Computed values

Compound  Space group  measured  Method  Calculated band gap Eg [eV]
cubic disodium tungstate  -  -  HSE06  6.75
Sr4Te3Cl2  P-3m1  -  vdW-DF-cx  2.05
Na3LiSn2O6  C2/m  -  HSE06  4.59
orthorhombic BeAg2GeS4  Pmn21  -  HSE06  2.12
monoclinic W2SiS6  P2  -  G0W0 with spin-orbit coupling  2.14
Ag2InAlTe4  I-4  -  G0W0 with spin-orbit coupling  1.46
monoclinic GaZn3RbS5  C2/c  -  r2SCANh  3.46
tetragonal caesium sulphide  I4/mcm  -  HSE06  1.63
hexagonal Nb12Ta7N20  P-6m2  -  GGA-PBEsol  0.00
La2GaAlO6  R-3  -  HSEsol  5.79
hexagonal GaInO3  P63/mmc  GaInO3 (β-Ga2O3 type, C2/m): band gap = 3.3 eV (approximate)  HSE06  3.26
RbB4CN3  P63/mmc  -  HSE06  2.31
calcite-type gallium orthoborate  -  -  HSE06  6.26
GaAlSb2  I-42d  -  r²SCAN  1.09
orthorhombic Mg11GdSi12O36  Pmm2  -  HSE06  1.24
Rb7Ce4GdS12  P2/m  -  r2SCANh  0.96